Computed values

PBE+D3(BJ) predicts that ordered Sn<sub>0.5</sub>Ge<sub>0.3</sub>Si<sub>0.2</sub> in Cm (remark: doubtful) has an average DOS within approximately ±0.2 eV of the Fermi level of 0.065 states/eV per atom. PBE gives MnCoNiSi in F-43m an average DOS within approximately ±0.2 eV of the Fermi level of 0.925 states/eV per atom, a mean Fermi speed of 2.895 10⁵ m/s, a spin polarization P close to the Fermi level of -46.57 % and a largest on-site spin moment of 3.119 μB. PBEsol gives Zr2WMoN4 in Cm an average DOS within approximately ±0.2 eV of the Fermi level of 0.304 states/eV per atom. LDA predicts that ordered Sn<sub>0.5</sub>Ge<sub>0.25</sub>Si<sub>0.25</sub> in Pmm2 (remark: doubtful) has an average DOS within approximately ±0.2 eV of the Fermi level of 0.072 states/eV per atom.